{"formula": "CdMnTe₂", "sg": "Pmm2, no. 25", "xc": "r2SCAN", "remark": "not the ground state", "net magnetization [μB/atom]": 1.25}
{"formula": "MoPtTe4", "sg": "P-3m1", "xc": "LDA", "net magnetization [μB/atom]": 0.00}
{"formula": "GeMn₂Pt", "sg": "P4/mmm, no. 123", "case": "-3.6% uniaxial strain parallel to [100]", "xc": "PBEsol", "net magnetization [μB/atom]": 1.22}
{"formula": "NbSc₄Si₄V₃", "sg": "I4̄2m, no. 121", "xc": "AM05", "net magnetization [μB/atom]": 0.04}
{"formula": "ZrVI6", "sg": "P-31m", "xc": "mBEEF", "remark": "not the ground state", "net magnetization [μB/atom]": 0.38}
{"formula": "CCr", "sg": "Fm3̄m, no. 225", "case": "(110) biaxial strain, ε = -1.6%", "xc": "revTPSS", "net magnetization [μB/atom]": 0.79}
{"formula": "HfS₂Se₄V₂", "sg": "P3m1, no. 156", "xc": "rVV10", "net magnetization [μB/atom]": 0.23}
{"formula": "O₇Si₂Ti₂", "sg": "C2/m, no. 12", "xc": "TM", "net magnetization [μB/atom]": 0.18}
{"formula": "Ca2DyS3", "sg": "P-3m1", "xc": "WC", "net magnetization [μB/atom]": 0.74}
{"formula": "Ba₂HfMnO₆", "sg": "Fm3̄m, no. 225", "xc": "r2SCAN", "remark": "not the ground state", "net magnetization [μB/atom]": 0.30}
{"formula": "Gd₃OSc", "sg": "Pm3̄m, no. 221", "case": "(001) biaxial strain, ε = +1.2%", "xc": "PBEsol+SOC", "remark": "not the ground state", "net magnetization [μB/atom]": 4.30}
{"formula": "Mg4Mn4Si3Ge", "sg": "I4mm", "xc": "r2SCAN", "remark": "not the ground state; doubtful: the cells may be in different spin or electronic states, so their differences needn't come from the stated change", "net magnetization [μB/atom]": 0.83}
{"formula": "AlFeLa₂O₆", "sg": "I4/m, no. 87", "case": "(001) biaxial strain, ε = +3%", "xc": "r2SCAN+rVV10", "remark": "not the ground state", "net magnetization [μB/atom]": 0.50}
{"formula": "Al₃CoPd₂", "sg": "P4/mmm, no. 123", "xc": "LDA+SOC", "net magnetization [μB/atom]": 0.06}
{"formula": "CrHfN₃Zr", "sg": "C2, no. 5", "xc": "r2SCAN", "net magnetization [μB/atom]": 0.43}
{"formula": "Ba₂MnO₆Ti", "sg": "Fm3̄m, no. 225", "xc": "PBEsol+U", "remark": "not the ground state", "net magnetization [μB/atom]": 0.30}